{"formula": "Ga₂O₃ in the amorphous phase", "case": "O atom (bonded to 3 Ga; 2.73 Å from the defect) at an O vacancy (charge 0; the missing O was bonded to 3 Ga; nearest metals Ga at 1.4 Å, Ga at 1.5 Å, Ga at 2.3 Å, Ga at 3.3 Å and Ga at 3.3 Å)", "xc": "r2SCAN", "remark": "such values missed their lab check; a learned potential made the glass", "¹⁷O quadrupolar coupling constant C_Q [MHz]": 6.38, "electric field gradient asymmetry parameter": 0.10}
{"formula": "rutile SnO₂", "case": "nearest-neighbor Zn_Sn–F_O pair, charge 0, spin 1/2, about Cs symmetry, nucleus: Zn with 4 O at 1.97 to 2.08 Å, part of the defect, 2.3 Å from the atom with the most spin", "xc": "DD-PBE0 on HSE06 geometries", "remark": "the isotropic part lacks core polarization", "⁶⁷Zn Fermi contact parameter a [MHz]": -4.58, "axial hyperfine parameter b(⁶⁷Zn) (where A∥ = a + 2b) [MHz]": 0.19}
{"formula": "o-HfO₂", "sg": "Pca2₁", "case": "nearest-neighbor Y_Hf–Ta_Hf pair, charge -1, spin 1/2, about C1 symmetry, nucleus: Ta with 7 O at 1.95 to 2.29 Å, part of the defect and with the most spin", "xc": "r²SCAN on HSE06 geometries", "remark": "the electron may be partly the host's own", "Voronoi spin population of the atom [electrons]": 0.680}
{"formula": "O vacancy near the interface of amorphous Al₂O₃ on the (001) surface of bixbyite In₂O₃", "case": "0.1 Å into the bixbyite In2O3 from interface 2, at a site bonded to 1 Al + 2 In, Fermi level at the VBM of bixbyite In2O3, against O2 molecules", "xc": "HISS", "remark": "one site in one model; not checked against measurements", "E_form(q = +2) [eV]": -2.27, "E_form(q = +1) [eV]": 1.38, "E_form(q = 0) [eV]": 4.31}
{"formula": "(0001)-oriented α-Al₂O₃ with a hydroxylated surface (15.3 bridging OH sites/nm²)", "case": "band of the O-H stretch of hydrogen-bonded OH bonded to two Al (the higher in wavenumber of 2 such; one mode per cell) at the reacting site before the step O-SiMe3* + TiCl4 → O-TiCl3* + SiMe3Cl (earlier: SiMe3(NMe2) binds at O-H and loses NMe2 as HNMe2), 1.4 nm² cell", "xc": "rev-vdW-DF2", "remark": "such values missed their lab check in r2SCAN+rVV10", "harmonic vibrational wavenumber ν̃ [1/cm]": 3725}
{"formula": "GaN", "case": "nearest-neighbor V_N–Mn_Ga pair, net spin 3 μB at charge +2 and 4 μB at charge +1", "xc": "r2SCAN", "remark": "the carrier changes its orbital on the way; such barriers missed their lab check, and real ones can be far lower", "Marcus barrier for electron capture in charge state +2 [eV]": 0.87, "ΔEb for hole capture, q = +1 (classical, from potential energy curves along the configuration coordinate) [eV]": 0.10, "non-radiative hole-capture barrier by Marcus theory, starting from charge state +1 [eV]": 0.09}
{"formula": "α-cristobalite SiO2(101) with 4.9 single silanols per nm²", "case": "band of the antisymmetric C-H stretch of CH2 bonded to C and Zn (mixed with the antisymmetric C-H stretch of CH3 bonded to C; one mode per cell) at the reacting site after the step Hf-O-H* + ZnEt2 → Hf-O-ZnEt* + C2H6 (earlier: HfCl4 binds at O-H and loses Cl as HCl, then H2O replaces the grafted group's Cl with OH, releasing HCl (three times)), 1.6 nm² cell", "xc": "PBEsol", "remark": "not checked against measurements; another conformer than in r2SCAN+rVV10; the product may have lower forms; rough, from few k-points", "IR intensity per cell summed over both in-plane directions [km/mol]": 3.4}
{"formula": "rocksalt PbSe", "case": "Be_Pb, in the growth that favours it most, with chemical potentials relative to the elements of -0.55 eV for Be and 0 eV for Pb", "xc": "r²SCAN+rVV10 with HSE06 band edges", "remark": "not checked against measurements", "defect formation energy of the 0 charge state for EF at the valence band edge [eV]": 1.22, "formation energy for EF in the middle of the band gap [eV]": 1.22}
{"formula": "reaction Sc(MeCp)3* → Sc(MeCp)2* + (MeCp)* on Al/Sc-terminated Al3Sc(111) precovered with 15.3 Al per nm²", "case": "2.03 nm² cell", "xc": "rev-vdW-DF2", "remark": "this method missed its lab check on clean surfaces' barriers; the barrier may be too high, as the path starts above the reactants' lowest state; only an estimate, as no saddle converged; the clean surface's value is doubtful", "ΔΔE_TS (covered − clean, each vs. gas phase) [eV]": 0.54}
{"formula": "amorphous InGaZnO₄ capped with amorphous HfO₂", "case": "Hf atom (bonded to 6 O at 1.96 to 2.41 Å; 2.8 Å from the defect's centre; 4.6 Å into the amorphous HfO2 from the interface) at interstitial H (charge +1; 3.3 Å into the amorphous HfO2 from the interface) in a stack", "xc": "r²SCAN ΔSCF on HSE06 geometries", "remark": "atoms' shifts narrowly missed their lab check; one small model of the interface; the frozen core made Hf's shifts 21% too large in test molecules", "Hf 4f chemical shift relative to the same atom in the absence of the defect [eV]": 0.31}
{"formula": "YAG (Y3Al5O12)", "sg": "Ia-3d", "case": "Pd on Y's site", "xc": "HSE06", "nearest-neighbour Pd–O distance, charge state +2 [Å]": 1.94, "Pd off-site displacement, q = +2 [Å]": 0.54, "nearest-neighbour Pd–O distance, charge state +1 [Å]": 1.97, "Pd off-site displacement, q = +1 [Å]": 0.59, "nearest-neighbour Pd–O distance, charge state 0 [Å]": 2.00, "Pd off-site displacement, q = 0 [Å]": 0.49}
{"formula": "gas-phase dissociative ionization e⁻ + RhCp(CO)(thf) → Rh(CO)(thf)⁺ + Cp + 2 e⁻", "case": "thf: tetrahydrofuran", "xc": "PBE0-D3(BJ)//ωB97X-D3(BJ)", "remark": "not checked against measurements; a ground state's spin is unsure", "0 K thermochemical limit for the reaction [eV]": 9.43}
{"formula": "reaction Ru(dmbd)(CO)3* → Ru(CH3C(CH2)C(CH2)CH2)(CO)3* + H* on Ru(10-15)", "case": "dmbd: 2,3-dimethylbutadiene", "xc": "optB88-vdW//rev-vdW-DF2", "remark": "this method puts whole depositions too far uphill", "reaction energy E_rxn, non-interacting separate adsorbates [eV]": -0.06}
{"formula": "amorphous phase of InGaZnO₄ (3 K/ps quench)", "case": "O atom (neighbours Ga at 1.90 Å (which has 4 O), Ga at 1.92 Å (4 O), Zn at 1.98 Å (4 O), In at 2.39 Å (6 O)), defect-free, quenched sample 8, 1 eV broadening, energy scale calibrated to ZnO's measured peak", "xc": "r²SCAN with half a core hole", "remark": "such values missed their lab check; a learned potential made the glass", "onset energy of the oxygen K-edge NEXAFS spectrum at the 0.25 Mb level [eV]": 533.17, "E_centroid (O K-edge XAS, 528–548 eV) [eV]": 538.95, "position of the 1st of 3 absorption peaks at the O K edge [eV]": 535.0, "position of the 2nd of 3 oxygen K-edge absorption peaks [eV]": 536.6, "O K-edge XANES peak position (peak 3 of 3) [eV]": 538.6}
{"formula": "the gas-phase dissociative ionization e⁻ + Zn(NMe2)2 → Zn(NMe2) + NMe2⁺ (rearranged) + 2 e⁻", "xc": "B2GP-PLYP-D3(BJ)//ωB97X-D3(BJ)", "remark": "not checked against measurements", "0 K thermochemical limit for the reaction [eV]": 8.71}
{"formula": "thermal ALD of Ni2Al3 on Al-terminated Ni2Al3(10-11) from Ni(tmeda)Cl2, then AlI3, then H2", "case": "doses: 10 Pa for 2 s then 100 Pa for 10 s then 100 Pa for 10 s, with 5 s purges, tmeda: tetramethylethylenediamine", "xc": "a mean-field microkinetic model on RPBE//rev-vdW-DF2 (worse than guessing on published processes)", "remark": "this model missed its lab check; the precursor already loosens a ligand as it lands; the model has no sink for the precursor's carbon, so any that stays limits growth; the precursor may be bound too weakly, as this method favours another spin; no growth of Ni2Al3; that may be false, as this functional puts deposition too far uphill; not yet steady", "net Al GPC at 300 °C [atoms/nm²]": -0.0055, "net Ni GPC at 300 °C [atoms/nm²]": 0.0094}